We ran harmonic transition-state theory on RPBE//rev-vdW-DF2 on the reaction RuCp2* → Ru(cyclo[CCHCHCHCH])(Cp)* + H* on Ru(0001) precovered with 7.5 H per nm² (1.59 nm² surface supercell) (remark: may be too fast, as any rise to the separated fragments isn't counted; the reactant is unbound in this method, so this means little) and found that its log10 of the rate constant of the forward reaction in s⁻¹ at 200 °C is 11.9, its log10 of the rate constant of the forward reaction in s⁻¹ at 300 °C is 12.1 and its log10 of the rate constant of the forward reaction in s⁻¹ at 400 °C is 12.2.
We ran harmonic transition-state theory on rev-vdW-DF2 on *BN(CH$_3$)$_2$ → *N(CH$_3$)$_2$ + *B over Mo(111) (remark: this method missed its lab check on barriers) and found that its log10 of the rate constant of the forward reaction in s⁻¹ at 200 °C is 2.1, its log10 of the rate constant of the forward reaction in s⁻¹ at 300 °C is 4.1 and its log10 of the rate constant of the forward reaction in s⁻¹ at 400 °C is 5.5.